Formula & Space group & System & Method & Remark & Result \\
\hline
bromine-passivated Si(100)-2×1 surface with one bromine atom on each dimer atom & - & etch step (*Si)2(*SiBr)SiBr + NH3(g) → (*Si)2(*SiBr)Si(NH2) + HBr(g) (NH3 replacing Br), 1.18 nm² cell & transition-state theory on HSE06-D3(BJ)//r2SCAN+rVV10 with a ωB97M-V cluster correction & r2SCAN+rVV10 missed its lab check on barriers & base-10 logarithm of the reaction rate in s⁻¹ per unoccupied site, starting from the gaseous reactant at 1 Torr and 25 °C -4.7; base-10 logarithm of the reaction rate in s⁻¹ per unoccupied site, starting from the gaseous reactant at 1 Torr and 250 °C -1.7; base-10 logarithm of the reaction rate in s⁻¹ per unoccupied site, starting from the gaseous reactant at 1 Torr and 600 °C 0.1; log₁₀ of the surface reaction rate constant k (s⁻¹) from the adsorbed state at 25 °C 1.3; log₁₀ of the surface reaction rate constant k (s⁻¹) from the adsorbed state at 250 °C 5.1 \\
gas-phase reaction RuO(OH)$_{2}$F$_{2}$ + H$_{2}$O → RuO(OH)$_{3}$F + HF & - & - & transition-state theory with Eckart tunneling on CCSD(T)//ωB97X-D3(BJ) & the same calculation in ωB97M-V missed its lab check on rates; its basis overbinds saddles with such heavy atoms, so the barrier is probably too low & log10 of the high-pressure-limit rate constant (cm³ molecule⁻¹ s⁻¹) at 100 °C -16.3; log10 of the high-pressure-limit rate constant (cm³ molecule⁻¹ s⁻¹) at 200 °C -15.8; log10 of the high-pressure-limit rate constant (cm³ molecule⁻¹ s⁻¹) at 300 °C -15.4; log10 of the high-pressure-limit rate constant (cm³ molecule⁻¹ s⁻¹) at 400 °C -15.1 \\
clean (10$\bar{1}$0) facet of wurtzite-structure ZnO & - & ligand transfer O* + GeF4 → O-GeF3* + F*, which hands F to a top Zn atom (originally bonded to 3 O), 1.34 nm² cell & RPBE//r2SCAN+rVV10 & not checked against measurements; a higher saddle may lie on the way; the saddle covers only a later part of the step & E$_{a}$ from the adsorbed state 0.73 eV; transition-state energy vs. reactants at infinite separation -0.59 eV \\
α-cristobalite SiO$_{2}$(101) slab bearing 4.9 single silanols (≡Si-OH) per square nanometer of surface & - & band of the bend of OH bonded to Si (mixed with the Si-O stretch of OH bonded to Si; motion of the slab's own bonds; 4 modes per cell) at the reacting site before the step O-H* + HfCp2Cl2 → O-Hf(C5H5)2Cl* + HCl, 1.6 nm² cell & r2SCAN+rVV10 & such values missed their lab check in r2SCAN+rVV10 & lowest harmonic normal-mode frequency within the band 980 cm⁻¹; upper end of the band's harmonic frequency range 985 cm⁻¹ \\
the reaction Ru(Me-amd)2(CO)2* → Ru(CH3NC(CH3)NCH2)(Me-amd)(CO)2* + H* on Ru(10-15) precovered with 5.9 NH per nm² & - & 1.69 nm² cell, Me-amd: N,N'-dimethylacetamidinate & optB88-vdW//rev-vdW-DF2 & the same calculation in rev-vdW-DF2 missed its lab check on clean surfaces' barriers; the layer rearranges into a higher form than its reference, and a lower one may exist; the search may have missed a lower arrangement of the layer & activation energy (E$_{a}$) relative to the adsorbed reactant state 0.74 eV; transition-state energy relative to the gas-phase reactant -2.10 eV; transition-state energy relative to that on the clean surface, both referenced to the gas phase 2.57 eV \\
near-interface interstitial O atom in the Al$_{2}$SiO$_{5}$-on-GaN(0001) stack & - & 1.3 Å into the GaN from interface 2, the N face, (000-1), of GaN against Al2SiO5, bonded to 4 Ga at charge +2, bonded to 3 Ga at charge -2 & HSE06 hybrid DFT & one site in one model; a metastable level; this method missed its lab check & Franck–Condon (vertical) charge transition level, +1 → 0, above the GaN valence band edge 2.38 eV; ionic relaxation energy in charge state 0 after a vertical transition from charge state +1 1.20 eV; Franck–Condon (vertical) charge transition level, 0 → +1, above the GaN valence band edge 0.10 eV; ionic relaxation energy in charge state +1 after a vertical transition from charge state 0 1.09 eV; mass-weighted distortion ΔQ (+1/0) 3.1 amu^½ Å \\
a-InGaZnO (In:Ga:Zn = 1:3:2) & - & O atom (bonded to 1 Ga and 3 Zn; 3.96 Å from the defect) at an O vacancy (charge +2; the missing O was bonded to 2 Ga and 1 Zn; nearest metals Ga at 1.9 Å, Zn at 2.6 Å, Ga at 2.6 Å, Ga at 3.3 Å and Zn at 3.4 Å) & r2SCAN meta-GGA & not checked against measurements; a learned potential made the glass; without the cell's charged background, about 0.2 eV higher per unit of positive charge; with the core hole its sign may differ & initial-state O 1s binding energy relative to the average for oxygen in the defect-free film -0.45 eV; initial-state O 1s core-level binding energy shift relative to the same atom in the defect-free structure -0.09 eV \\
the gas-phase oxidative addition Rh(hfac)(CO) + CH3CH2I → Rh(C2H5)(hfac)I(CO) & - & hfac: hexafluoroacetylacetonate & ωB97X-D3(BJ) & - & Hirshfeld partial charge on Rh in the reaction product 0.40 e \\
amorphous-state HfOF$_{2}$ & - & ligand transfer F* + Al(CH3)3 → CH3* + AlF(CH3)2, which hands CH3 to a top Hf atom (originally bonded to 6 F), 1.39 nm² cell & ωB97M-V//r2SCAN+rVV10 & not checked against measurements; one site of one small amorphous model & pre-reaction adsorption energy, negative for a bound state -1.47 eV; ΔE$_{r}$ from isolated reactants to desorbed products 0.19 eV; reaction energy before product desorption, relative to the separated reactants -1.81 eV; energy to desorb the gaseous product 2.00 eV \\
rearranged form of amorphous Al2O3 with F, then modified (O replaced by 2 F: 1.8 per nm²) & - & recoil ejection of AlF from the surface, kick along the outward normal to the group AlF as a whole, which has 1 Al-O and 3 Al-F bonds to the surface and whose Al lies 1.46 Å below the highest atom, 1.11 nm² cell at 0 K, one trajectory after a recoil of 13.15 eV, the departing fragment being the kicked atoms with any ligands that hung on them, less any that have broken away & r2SCAN molecular dynamics & a learned potential made the glass & perpendicular kinetic energy of the ejecting fragment, t = 100.76 fs 1.45 eV; perpendicular kinetic energy of the ejecting fragment, t = 121.87 fs 1.10 eV \\
iridium & No. 225 & Cl-O pair (both atoms off-center substitutionals on Ir sites), 108-site supercell, 2.69 Å apart, on lattice sites 2.72 Å apart, sharing no host neighbours, Cl beside 4 Ir, O beside 3 Ir & RPBE on rescaled r2SCAN geometries & the same calculation in r2SCAN missed its lab check on indium's pairs in Cu and Ag; may include binding to the vacancies beside the guests; the interaction reaches far, so further shells and periodic images may matter & binding energy of the complex (positive if association is favoured) 1.717 eV \\
BN & - & recoiling N atom, hexagonal BN structure, bonded to 3 B, 192-atom cell at 0 K, at r2SCAN+rVV10's lattice, kicked about 3° off [-1010], 3° from pointing at a bonded neighbour, on a line that passes 0.1 Å from the B atom 1.4 Å ahead, one trajectory after a recoil of 88.7 eV & PBEsol on r2SCAN geometries & not checked against measurements & excess energy of the relaxed damaged cell over the undamaged cell 10.24 eV \\
Si2CN4 & Aea2 & Ni on Si's site & r2SCAN with HSE06 band edges & a further charge may be stable; this method missed its lab check & highest stable charge q 1 e; lowest charge state that is stable -2 e \\
BiSbTe$_{3}$ & No. 10 & interstitial titanium atom (Ti$_{i}$), an ordered alloy & r2SCAN+rVV10 & - & nearest-neighbour Ti–Te distance, charge state +3 2.81 Å; nearest-neighbour Ti–Sb distance, charge state 0 2.75 Å \\
amorphous In-Ga-Zn oxide (In:Ga:Zn = 1:2:1) & - & H atom (neighbours Ga at 1.60 Å (which has 4 O), Ga at 2.05 Å (3 O); nearest O at 2.67 and 2.71 Å) at an O vacancy holding one H (charge -1; as H on metal; the missing O was bonded to 1 In and 2 Ga; nearest metals Ga at 1.7 Å, Ga at 2.1 Å, Ga at 2.5 Å, In at 3.2 Å and In at 3.4 Å) & LAK on r2SCAN geometries & such values missed their lab check, which had only other elements; a learned potential made the glass; metals trap two of the electrons, and in HSE06 such forms are almost never as stable as charge +1; includes a lasting rearrangement of the glass & quadrupolar coupling C_Q(²H) 0.078 MHz; quadrupole asymmetry parameter η 0.12 \\
a-GaZnO (Ga:Zn = 1:5) & - & Zn atom (bonded to 4 O at 1.95 to 2.03 Å), defect-free, quenched sample 5 & HSE06 on r2SCAN geometries & such values missed their lab check; a learned potential made the glass & ⁶⁷Zn quadrupole coupling constant (C_Q) 32.1 MHz \\
glassy InGaZnO$_{4}$ & - & O atom (bonded to 1 In, 2 Ga and 1 Zn; 3.38 Å from the defect) at an O vacancy with one H 4.1 Å away (charge -1; as H on metal; the missing O was bonded to 2 Ga and 1 Zn; the metals nearest to the vacant site are In at 2.0 Å, In at 2.1 Å, In at 2.4 Å, Ga at 2.8 Å and Ga at 3.5 Å) & HSE06 on r2SCAN geometries & such values missed their lab check; a learned potential made the glass; it may ionize in a larger cell; metals trap two of the electrons, and in HSE06 such forms are almost never as stable as charge +1 & C_Q(¹⁷O) -2.28 MHz \\
tetragonal (P42/nmc) HfO2 with Y on 6.25% of the cation sites and compensating vacancies on 1.56% of the O sites, with the dopants filling adjacent cation planes in turn, normal to the polar phase's b axis & - & stress-free, Hf30Y2O63 cell & r2SCAN+rVV10 & not checked against measurements; the tetragonal cell is distorted, and is tetragonal only on average; the cell is held, and may deform if free & one third of the trace of the optical dielectric tensor 4.69 \\
beta-Ga2O3 & C2/m & S on O's site, on the O site with 3 Ga neighbours at a mean 1.91 Å, net spin 1 μB at charge +3 and 0 μB at charge +2 & r2SCAN meta-GGA & one charge is never the lowest (negative U); one charge would lose its carrier to a band; the host also self-traps holes; from an extrapolated curve; such barriers missed their lab check, and real ones can be far lower & Marcus barrier height for hole trapping at the defect with charge +2 0.35 eV \\
monoclinic hafnia & No. 14 & silicon–lithium defect pair (Si$_{Hf}$–Li$_{i}$), charge 0, spin 1/2, about C1 symmetry, nucleus: O with 1 Si at 1.67 Å and 2 Hf at 2.14 to 2.15 Å, 1.67 Å from the atom with the most spin & r2SCAN on HSE06 geometries & this charge is never the stable one; in a test radical the isotropic part was over 25% off the all-electron value & ¹⁷O isotropic hyperfine coupling constant -29.9 MHz; ¹⁷O anisotropic HFCC A$_{aniso}$ (A∥ = A$_{iso}$ + 2A_aniso) -8.73 MHz \\
missing O atom with 2 H atoms added, near the boundary of amorphous Al$_{2}$O$_{3}$ on amorphous SiO$_{2}$ & - & 5.2 Å into the amorphous Al2O3 from interface 1 & HISS & one site in one model; a metastable level in HSE06; the passivant doesn't stay bonded at the defect; the same calculation in HSE06 missed its lab check & +1/0 CTL referenced to the VBM of amorphous Al$_{2}$O$_{3}$ 2.38 eV \\
exchange reaction NbH$_{2}$F$_{3}$(g) + AlH$_{3}$(g) → NbH$_{3}$F$_{2}$(g) + AlH$_{2}$F(g) & - & - & PW6B95-D3(BJ)//ωB97X-D3(BJ) & not checked against measurements & Δ$_{r}$H(298 K) -60.5 kJ/mol \\
Sb-substituted α-Ga$_{2}$O$_{3}$ (R-3c) ([Sb] = 1.3×10²¹ cm⁻³, 3.12% of Ga sites) & - & periodic array of neutral dopants, at the undoped r2SCAN lattice, no spin-orbit coupling & r2SCAN meta-GGA & not checked against measurements & calculated average position of the impurity-derived gap band with respect to the valence band top 2.62 eV; calculated lower edge of the in-gap impurity band relative to the VBM 2.35 eV; calculated high-energy edge of the impurity band in the forbidden gap, measured from the top of the valence band 2.68 eV; electron occupancy of the impurity band in the bandgap 100 %; Sb contribution to the impurity band in the band gap 34 %; fraction of the in-gap impurity band localized on the nearest neighbors of Sb 52 % \\
Ta$_{4}$N$_{5}$ & No. 87 & osmium replacing tantalum (OsTa), rich limits set by the pure elements or spontaneous vacancies, ignoring other compounds & PBEsol on r2SCAN geometries & not checked against measurements & solution energy of Os under Ta-rich conditions, relative to bulk Os 4.75 eV; solution energy of Os under N-rich conditions, relative to bulk Os 1.91 eV \\